DFT results

Task: estimate the PBEsol+D3(BJ) result for ordered CdTe0.75S0.25 [P-43m].
Answer: bulk modulus B_0 48 GPa

Task: estimate the PET-OMat-S (machine-learned potential) result for the (100) surface plane of GaPb2Sn2 [P2/c] (thickness t = 6.1 Å).
Answer: specific surface energy 0.26 J m-2

Task: estimate the DFT-PBE result for the (100) surface of PtNi2 [Immm] (5.3 Å film).
Answer: specific surface energy 2.08 J m-2

Q: What does DFT (r2SCAN) give for the (110) surface of CoAu [P4/mmm] (5.9 Å film) (remark: doubtful: it includes the strain energy of another functional's geometry)?
A: The specific surface energy is 1.38 J m-2.

Task: estimate the PW91 result for the (010) surface plane of ordered W0.5Mo0.5Ge0.5Si1.5 [Amm2] (thickness t = 6.8 Å) (remark: doubtful: it includes the strain energy of another functional's geometry).
Answer: specific surface energy 1.99 J m-2

Q: What does DFT-PBEsol give for CdZn5S6 [P3m1]?
A: The unit-cell edge length a is 3.833 Å and the c-axis length is 18.96 Å.

Task: estimate the DFT-PBEsol result for ordered Zn0.5Cd0.25Hg0.25S [P-42m].
Answer: CBM effective mass 0.12 m₀

Q: What does DFT-PBEsol give for a Co_i× center in CoNiSi4 [R-3m] (24-atom supercell)?
A: The largest atomic shift in the host crystal is 0.083 Å.

Q: What does HSE06@PBE give for a Sr_Rb center (site 1 of 2) in Rb2CaSnCl6 [R3] (sublattice concentration 1/6)?
A: The computed largest E_g near the Fermi energy is 2.098 eV, the computed electronic gap between occupied and empty levels is 1.929 eV, the total spin magnetic moment of the cell is 1 μ_B and the maximum local spin moment is 0.259 μ_B.

Q: What does DFT-PBEsol give for the (010) surface plane of ScNbGa2Sb2 [Amm2] (thickness t = 7.9 Å)?
A: The average nearest-neighbour interatomic distance is 2.772 Å, the slab thickness between the outermost nuclei is 6.764 Å and the shortest interatomic distance is 2.653 Å.

Task: estimate the DFT-PBE result for a Ti_Cd× center in Ti2CdPb [I4/mmm] (32-atom supercell).
Answer: mean outward displacement of first-shell atoms from the defect site -0.062 Å and largest atomic shift in the host crystal 0.103 Å

Task: estimate the DFT (LDA) result for a Ga_Si center in ordered Ge1.5Si1.5N4 [R3] (sublattice concentration 1/6).
Answer: computed largest E_g near the Fermi energy 2.636 eV and computed electronic gap between occupied and empty levels 0.000 eV